Crystal, Space group, System, Theory, Remark, Formation energy [eV]
MgCdZn4O6, Pm, "neutral O vacancy (site 5 of 6), 24-atom cell, from the pure elements", LDA, doubtful: it includes the strain energy of another functional's geometry, 4.8